{"compound": "Mn2PAs", "space_group": "Pmn21", "system": "(001) biaxial strain, ε_∥ = +3%, ε_⊥ = 0", "method": "DFT (PBEsol)", "mean distance to the nearest neighbour [Å]": 2.313, "shortest distance from As to its first shell of neighbours [Å]": 2.371, "longest distance from As to its first shell of neighbours [Å]": 2.866}
{"compound": "GaAlP2", "space_group": "Cm", "system": "Cm-ordered, unlike-pair fraction 56%", "method": "DFT (PBEsol)", "energy relative to the Cm order with 44% unlike pairs [meV/atom]": 0.712}
{"compound": "Mg2V2CrO8", "space_group": "Cmce", "method": "PBE+U", "lattice constant a [Å]": 6.206, "lattice constant b [Å]": 11.65, "lattice constant c [Å]": 8.399}
{"compound": "BaTi3O6", "space_group": "P4/mmm", "method": "DFT (PBEsol)", "lattice constant a [Å]": 3.912, "lattice constant c [Å]": 7.621, "density [g/cm³]": 5.366, "mean distance to the nearest neighbour [Å]": 2.061}